Computed values

Ta$_4$MoSi$_3$C$_8$ (P3m1) by PBEsol → cell parameter a 3.207 Å, lattice parameter c 22.33 Å, mass density 8.348 g/cm^3, mean NN distance 1.977 Å
Pd2AlSn (P21/c), -0.8% uniaxial strain along [001] by r2SCAN → cell parameter a 7.058 Å, unit cell dimension b 6.630 Å, lattice parameter c 5.924 Å, mass density 8.591 g/cm^3, mean NN distance 2.558 Å, shortest Al–X distance (X in the first shell) 2.512 Å
Li$_2$AgAsSeS$_3$ (Cm), biaxially strained by +2.4% in the (100) plane by HSE06 → cell parameter a 8.117 Å, unit cell dimension b 8.276 Å, lattice parameter c 6.796 Å, mass density 3.445 g/cm^3, mean NN distance 2.313 Å, shortest Ag–X distance (X in the first shell) 2.585 Å
Hf$_2$ZrCo (Cmc2$_1$), uniaxial strain ε = -0.8% along [100] by r2SCAN → cell parameter a 3.171 Å, unit cell dimension b 10.74 Å, lattice parameter c 9.036 Å, mass density 10.94 g/cm^3, mean NN distance 2.561 Å, shortest Zr–X distance (X in the first shell) 2.556 Å
Cd$_2$Hg$_2$SeTe$_3$ (Fmm2) by HSE06 → cell parameter a 9.141 Å, unit cell dimension b 9.158 Å, lattice parameter c 12.90 Å, mass density 6.691 g/cm^3, mean NN distance 2.744 Å
Sc$_6$CuAuAl$_4$ (I4/mmm) by r2SCAN → cell parameter a 4.773 Å, lattice parameter c 19.97 Å, mass density 4.659 g/cm^3, mean NN distance 2.892 Å
Y6As5S (C2/m), +1% biaxial strain in the (001) plane by r2SCAN → cell parameter a 7.147 Å, unit cell dimension b 12.38 Å, lattice parameter c 7.039 Å, mass density 5.328 g/cm^3, mean NN distance 2.897 Å, shortest Y–X distance (X in the first shell) 2.890 Å
Si4CSn3 (R3m) by r2SCAN → cell parameter a 4.014 Å, lattice parameter c 39.65 Å, mass density 4.326 g/cm^3, mean NN distance 2.373 Å, shortest Sn–X distance (X in the first shell) 2.204 Å, longest center-to-vertex distance in the Sn coordination polyhedron 2.594 Å
C$_{20}$H$_{14}$F$_4$O$_4$ (P$\bar{1}$) by r2SCAN+D3(BJ) (remark: doubtful: two programs disagree under rVV10) → cell parameter a 3.989 Å, unit cell dimension b 10.15 Å
CoNi$_5$ (P4/mmm), biaxially strained by +1.5% in the (001) plane by PBEsol → cell parameter a 2.479 Å, lattice parameter c 10.27 Å, mass density 9.275 g/cm^3, mean NN distance 2.442 Å, shortest Co–X distance (X in the first shell) 2.442 Å, longest center-to-vertex distance in the Co coordination polyhedron 2.479 Å
HfTaV2C4 (C2/m), +3% uniaxial strain along [100] by r2SCAN → cell parameter a 10.47 Å, unit cell dimension b 3.069 Å, lattice parameter c 5.335 Å, mass density 10.03 g/cm^3, mean NN distance 2.145 Å, shortest Hf–X distance (X in the first shell) 2.248 Å
MgIn2Se4 (P-42m) by PBEsol → cell parameter a 5.776 Å, lattice parameter c 5.840 Å, mass density 4.857 g/cm^3, mean NN distance 2.587 Å